Computed values

rev-vdW-DF2 run on cyclo[CH2CH2CH2CHCH] adsorbed on Rh(111) finished: shortest bond from adsorbate C to surface Rh = 2.17 Å, longest C-C bond length within the adsorbate = 1.54 Å